Calculations on a free-standing [110] nanowire (d = 1.16 nm) of Al₃Sc in Pm3̄m (36 atoms per unit cell, composition Al₂₇Sc₉) with DFT (r2SCAN) yield a mean relative bond-length change Δd/d_0 on relaxing the ideal bulk-truncated structure of -0.3 % and a max. NW cross-sectional width (nucleus to nucleus) of 10.9 Å.

With B2GP-PLYP-D3(BJ)//ωB97X-D3(BJ), we obtain for the gas-phase ion-pair formation e⁻ + GaH2(SMe) → GaH(SMe)⁺ + H⁻ + e⁻ (remark: not checked against measurements) a thermodynamic threshold (T = 0 K) of 9.60 eV.

With ωB97M-V//ωB97X-D3(BJ), we obtain for gaseous FeCpH(CO) (name: carbonyl(cyclopentadienyl)hydridoiron) (remark: not checked against measurements) a vertical IE of 7.86 eV, an AIE (cation rearranges) of 6.90 eV, a vertical EA of 0.80 eV, an AEA of 0.99 eV and a vertical detachment energy (VDE) of the anion of 1.15 eV.

Calculations on a Ga atom (bonded to 5 O; to 4 O without the defect; 3.12 Å from the defect) at an O vacancy holding one H (charge +1; as H on metal; the missing O was bonded to 1 In and 2 Zn; nearest metals Zn at 2.0 Å, Zn at 2.2 Å, In at 2.5 Å, Zn at 3.0 Å and In at 3.1 Å) in a-InGaZnO (In:Ga:Zn = 2:1:3) with DFT (r2SCAN) (remark: such values missed their lab check; a learned potential made the glass) yield a nuclear quadrupole coupling constant C_Q of ⁷¹Ga of 13.8 MHz and a quadrupole asymmetry parameter η of 0.69.